Relaxed structures from a DFT study of the reaction H2O(g) → OH* + H* (dissociative adsorption) at neighbouring atoms of two dimers in one row (bare Ge and bare Ge) on clean Ge(001)-2×1

They can include metastable forms and reference structures, such as a clean host or a free molecule. Learned potentials proposed many of the starting structures, and made any amorphous part.

A slab (Ge112H34O), relaxed in r2SCAN+rVV10 with the first 64 atoms held:
147
Lattice="16.001 0 0 0 16.001 0 0 0 25" pbc="T T F"
H 2 0.829 6
H 6 0.829 6
H 10.001 0.829 6
H 14.001 0.829 6
H 2 3.171 6
H 6 3.171 6
H 10.001 3.171 6
H 14.001 3.171 6
H 2 4.829 6
H 6 4.829 6
H 10.001 4.829 6
H 14.001 4.829 6
H 2 7.171 6
H 6 7.171 6
H 10.001 7.171 6
H 14.001 7.171 6
H 2 8.83 6
H 6 8.83 6
H 10.001 8.83 6
H 14.001 8.83 6
H 2 11.172 6
H 6 11.172 6
H 10.001 11.172 6
H 14.001 11.172 6
H 2 12.83 6
H 6 12.83 6
H 10.001 12.83 6
H 14.001 12.83 6
H 2 15.172 6
H 6 15.172 6
H 10.001 15.172 6
H 14.001 15.172 6
Ge 2 2 7
Ge 6 2 7
Ge 10.001 2 7
Ge 14.001 2 7
Ge 2 6 7
Ge 6 6 7
Ge 10.001 6 7
Ge 14.001 6 7
Ge 2 10.001 7
Ge 6 10.001 7
Ge 10.001 10.001 7
Ge 14.001 10.001 7
Ge 2 14.001 7
Ge 6 14.001 7
Ge 10.001 14.001 7
Ge 14.001 14.001 7
Ge 0 2 8.414
Ge 4 2 8.414
Ge 8.001 2 8.414
Ge 12.001 2 8.414
Ge 0 6 8.414
Ge 4 6 8.414
Ge 8.001 6 8.414
Ge 12.001 6 8.414
Ge 0 10.001 8.414
Ge 4 10.001 8.414
Ge 8.001 10.001 8.414
Ge 12.001 10.001 8.414
Ge 0 14.001 8.414
Ge 4 14.001 8.414
Ge 8.001 14.001 8.414
Ge 12.001 14.001 8.414
Ge 4.046 0 9.818
Ge 7.961 0 9.819
Ge 12.03 0 9.833
Ge 15.966 0 9.834
Ge 4.034 4.001 9.834
Ge 7.968 4.001 9.834
Ge 12.038 4.001 9.819
Ge 15.954 4.001 9.817
Ge 4.044 7.999 9.814
Ge 7.962 7.999 9.815
Ge 12.042 7.994 9.824
Ge 15.969 8.001 9.832
Ge 4.032 12.002 9.833
Ge 7.968 12.002 9.831
Ge 12.04 12.003 9.814
Ge 15.955 12.001 9.815
Ge 2.018 0.001 11.143
Ge 1.98 4 11.143
Ge 2.02 8.002 11.143
Ge 9.998 7.988 11.13
Ge 1.979 12.002 11.143
Ge 10.017 12.008 11.144
Ge 10.014 3.999 11.155
Ge 9.985 15.991 11.154
Ge 6.003 -0.001 11.322
Ge 13.996 -0.001 11.341
Ge 6.002 4.002 11.344
Ge 13.996 4 11.32
Ge 6.001 8.001 11.313
Ge 14.001 8 11.339
Ge 5.999 12.008 11.338
Ge 13.997 12.003 11.316
Ge 1.998 2.001 12.533
Ge 9.998 1.995 12.538
Ge 1.997 6.001 12.531
Ge 9.992 6.003 12.543
Ge 1.999 10.002 12.534
Ge 10.01 9.985 12.492
Ge 1.993 14.002 12.532
Ge 9.975 14 12.55
Ge 6.001 1.994 12.793
Ge 13.993 2.006 12.791
Ge 5.996 6.013 12.793
Ge 13.994 5.995 12.792
Ge 5.997 9.995 12.776
Ge 13.993 10.008 12.785
Ge 6.002 14.009 12.8
Ge 13.986 13.994 12.791
Ge 8.119 9.876 14.041
Ge 3.912 1.869 14.126
Ge 8.087 1.872 14.134
Ge 0.082 2.13 14.123
Ge 11.908 2.133 14.134
Ge 0.084 5.868 14.125
Ge 11.907 5.869 14.135
Ge 3.908 6.136 14.127
Ge 8.077 6.142 14.144
Ge 3.916 9.872 14.125
Ge 0.08 10.133 14.122
Ge 11.9 10.143 14.11
Ge 0.077 13.866 14.124
Ge 11.899 13.867 14.129
Ge 3.908 14.135 14.124
Ge 8.086 14.134 14.145
Ge 11.011 0 14.918
Ge 3.017 4.001 14.911
Ge 8.976 4.006 14.932
Ge 0.976 8.002 14.911
Ge 11.019 8.01 14.905
Ge 3.014 12.003 14.909
Ge 0.974 15.998 14.91
Ge 8.918 11.985 15.022
Ge 3.364 0.001 15.739
Ge 0.626 3.998 15.737
Ge 11.372 4.002 15.748
Ge 3.367 8.005 15.738
Ge 8.63 8.043 15.705
Ge 0.623 11.999 15.738
Ge 11.369 11.997 15.736
Ge 8.626 0.006 15.751
O 8.104 11.594 17.043
H 7.993 10.628 17.064
H 8.809 11.789 17.677
